Computed values

amorphous InGaZnO4 with 6.9 OH per nm², surface Zn atom (bonded to 4 O; 1.1 Å below the adsorbate-free surface's top heavy atom) beside intact adsorbed MoF6, coverage 0.86 per nm²; r2SCAN ΔSCF on r2SCAN+rVV10 geometries (remark: its lab check passed, but had no case like this; one small patch, and a learned potential made the glass; the surface is metastable, as it has a lower form; at best metastable, as a reacted form is lower; a bond of the surface opens); core-level Zn 2p3/2 binding-energy shift (relative to the substrate's own line): 1.10 eV; initial-state part of the Zn 2p3/2 shift (relative to the substrate's own line): 0.90 eV; final-state (screening) part of the Zn 2p3/2 shift (relative to the substrate's own line): 0.20 eV